Calculated properties

Q: What does PBEsol + spin-orbit coupling give for the Hf-Pd compound Hf2Pd (I4/mmm, no. 139)?
A: The EPC constant λ is 0.33, the percentage of the electron-phonon coupling constant λ from the three lowest branches is 54 %, the Tc is 0.00 K, the anisotropic Tc is 0.00 K, the phonon-enhanced Sommerfeld coefficient is 5.3 mJ/(K² mol of formula units) and the density of states at the Fermi level for both spins is 0.56 per eV per atom.

Task: estimate the PBEsol + spin-orbit coupling result for ThRh2B2C (I4/mmm, no. 139).
Answer: EPC constant λ 0.24, percentage of the electron-phonon coupling constant λ from the three lowest branches 30 %, Tc 0.00 K, anisotropic Tc 0.00 K, phonon-enhanced Sommerfeld coefficient 3.4 mJ/(K² mol of formula units) and density of states at the Fermi level for both spins 0.19 per eV per atom

Task: estimate the r2SCAN result for CaBe2Ge2 (calcium beryllium germanide) (P4/nmm, no. 129).
Answer: EPC constant λ 0.27, percentage of the electron-phonon coupling constant λ from the three lowest branches 14 %, Tc 0.00 K, anisotropic Tc 0.00 K, phonon-enhanced Sommerfeld coefficient 2.0 mJ/(K² mol of formula units) and density of states at the Fermi level for both spins 0.13 per eV per atom

Task: estimate the r2SCAN result for NbVP (Pnma).
Answer: EPC constant λ 0.57, percentage of the electron-phonon coupling constant λ from the three lowest branches 17 %, Tc 3.3 K, anisotropic Tc 3.3 K, critical temperature Tc estimated with McMillan's equation 3.6 K and superconducting transition temperature from the Allen–Dynes formula 3.7 K

Q: What does PBEsol + spin-orbit coupling give for C15 HfW2 (Fd-3m, no. 227)?
A: The EPC constant λ is 0.20, the percentage of the electron-phonon coupling constant λ from the three lowest branches is 17 %, the Tc is 0.00 K, the anisotropic Tc is 0.00 K, the phonon-enhanced Sommerfeld coefficient is 3.5 mJ/(K² mol of formula units) and the density of states at the Fermi level for both spins is 0.42 per eV per atom.

Q: What does r2SCAN give for YNi2GaSi (P4/nmm)?
A: The EPC constant λ is 0.43, the percentage of the electron-phonon coupling constant λ from the three lowest branches is 26 %, the Tc is 0.49 K, the anisotropic Tc is 0.53 K, the critical temperature Tc estimated with McMillan's equation is 0.57 K and the superconducting transition temperature from the Allen–Dynes formula is 0.57 K.

Q: What does PBEsol + spin-orbit coupling give for A15 V3Ir (Pm-3n, no. 223)?
A: The EPC constant λ is 0.34, the percentage of the electron-phonon coupling constant λ from the three lowest branches is 10 %, the Tc is 0.00 K, the anisotropic Tc is 0.11 K, the phonon-enhanced Sommerfeld coefficient is 7.7 mJ/(K² mol of formula units) and the density of states at the Fermi level for both spins is 0.61 per eV per atom.
Experiment gives V3Ir (Pm-3n) a superconducting temperature of 1.7 K (A15).

Task: estimate the PBEsol + spin-orbit coupling result for TaO (tantalum monoxide) (Pm-3m, no. 221).
Answer: EPC constant λ 0.48, percentage of the electron-phonon coupling constant λ from the three lowest branches 21 %, Tc 1.3 K, anisotropic Tc 1.5 K, critical temperature Tc estimated with McMillan's equation 1.5 K and superconducting transition temperature from the Allen–Dynes formula 1.5 K